First-principles data

## cluster of 6 nickel atoms on the otherwise adsorbate-free (110) face of rutile TiO2, lowest flat-lying form
r²SCAN+rVV10 results
remark: depends on the slab's thickness
minimum intra-cluster Ni-Ni bond length: 2.24 Å
closest contact with a surface O atom: 1.98 Å
Q_Bader of the cluster: 1.71 e
cluster-projected net spin moment, Hirshfeld scheme: 5.2 Bohr magnetons
cluster adhesion energy referenced to the unrelaxed gas-phase cluster in its supported shape (positive means bound): 7.47 eV